| Crystal | Symmetry | Functional | Result |
|---|---|---|---|
| CeNbGe3 | P63/mmc | r²SCAN | average QTAIM charge of Ce 1.52 e; average QTAIM charge of Nb 0.84 e; average QTAIM charge of Ge -0.79 e |
| Ba2Au3In4Bi | P-4m2 | r²SCAN | ε_2^inter(3 eV) 12; ε_2^inter(5 eV) 5.6 |
| Cs4NpBr7 | C2/m | HSE | calculated E_g 3.49 eV |
| Ga2Al4O9 | P-3c1 | r²SCAN | average QTAIM charge of Ga 2.01 e; average QTAIM charge of Al 2.59 e; average QTAIM charge of O -1.60 e |